Crystal & Symmetry & Functional & Remark & KMnCl$_3$–RbMnCl$_3$ mixing energy (P4/mbm endmembers as reference) [meV/atom] \\
\hline
RbKMn2Cl6 & Cmmm & LDA & doubtful: it includes the strain energy of another functional's geometry & 2.569 \\